Calculated properties

Within SCAN, MgCd2ZnTe4 (space group Cm) is found to have a hole mass (harmonic mean over directions) of 0.328 m_e.

Within r²SCAN, GaSbSe4 (space group P-42c) is found to have a hole mass (harmonic mean over directions) of 0.640 m_e.

RbNaBe2P2 (space group P4mm) was studied in PBEsol (remark: doubtful), where its hole mass (harmonic mean over directions) equals 0.426 m_e.

Within optB88-vdW, AgCd2GaSe4 (space group I-42m) (remark: doubtful: the gap is so narrow that the bands may be inverted) is found to have a hole mass (harmonic mean over directions) of 0.090 m_e.

In8P7As (space group F-43m) was studied in PBEsol, where its hole mass (harmonic mean over directions) equals 0.090 m_e, its shear modulus (Hill average) equals 31.56 GPa, its Young's modulus (Hill average) equals 81.54 GPa, its elastic constant C11 equals 92.69 GPa and its elastic constant C12 equals 51.67 GPa.

InGa4AlP6 (space group P3m1) was studied in LDA, where its hole mass (harmonic mean over directions) equals 0.284 m_e.

Within r2SCAN+D4, Rb4HCl2Br (space group P2/m) (remark: doubtful) is found to have a hole mass (harmonic mean over directions) of 5.180 m_e.

BeCN2 (space group I-4m2) was studied in optB86b-vdW (remark: doubtful), where its hole mass (harmonic mean over directions) equals 0.769 m_e.